Computed values

Within r²SCAN, Mg₂NiGaO₆ (space group R3) (+0.5% biaxial strain in the (0001) plane) is found to have an average DOS within approximately ±0.2 eV of the Fermi level of 0.487 states/eV per atom, a near-E_F spin polarization of -96.35 %, a maximum atom-resolved spin moment of 0.170 μB, an E(ε) − E(0) of 0.364 meV per atom and a mean in-plane stress σ_∥ (positive = tensile) of 1.660 GPa.
TiGa₂ (space group Cmmm) was studied in RPA@r2SCAN (remark: doubtful: it includes the strain energy of another functional's geometry), where its heat of formation equals -0.46 eV per atom.
Within r²SCAN, Sr2ZrIrO6 (space group C2/m) is found to have a net magnetization of 0.10 Bohr magnetons per atom.
MnNi₇ (space group Fm3̄m) was studied in GGA-PBEsol, where its calculated E_g equals 0.00 eV.
Within SevenNet-l3i5 (machine-learned potential), Mg2Zr2NiPdIn2 (space group P-4m2) is found to have a heat of formation of -0.31 eV per atom.
Within GGA-PBEsol, HfZr2GeS8 (space group C222) is found to have a calculated minimum direct band gap of 0.528 eV.
Within MS2, Ta₂MoGe₂Si₄ (space group C2) is found to have an average DOS within approximately ±0.2 eV of the Fermi level of 0.305 states/eV per atom.
alpha-quartz silica (+1.5% shear strain between [0001] and [11-20]) was studied in r²SCAN, where its average electron effective mass equals 0.50 mₑ. In experiments on SiO2 (amorphous), the electron mass is 0.5 m_e (film, tunnelling effective mass, thermally grown thin oxide, Fowler-Nordheim tunnelling).
MoPd3Te2Se6 (space group P1) was studied in GGA-PBEsol, where its average DOS within approximately ±0.4 eV of the Fermi level equals 0.529 states/eV per atom.
Within r²SCAN, Ti₄Ir₂Si₃Ge (space group Imma) is found to have a cell volume per atom of 14.8 Å^3/atom.
Within HSE, B₄NAsSb₂ (space group Amm2) is found to have an average DOS within approximately ±0.2 eV of the Fermi level of 0.044 states/eV per atom.
Sn4SiCGe4 (space group P1) was studied in PET-OMAD-S (machine-learned potential), where its cell volume per atom equals 23.7 Å^3/atom.
Zr₂TiCo₂Si₃ (space group Cmc2₁) (+1% biaxial strain in the (001) plane) was studied in r²SCAN, where its cell volume per atom equals 15.0 Å^3/atom.
Within r2SCAN+rVV10, CaIrGa₆ (space group P4/mmm) (remark: doubtful: it includes the strain energy of another functional's geometry) is found to have a heat of formation of -0.45 eV per atom.
K2TaNbO6 (space group Imm2) was studied in DD-r2SCANH, where its calculated minimum direct band gap equals 4.038 eV.
Within GGA-PBEsol, LiMnIrO₆ (space group P312) (remark: doubtful) is found to have a net magnetization of 0.13 Bohr magnetons per atom.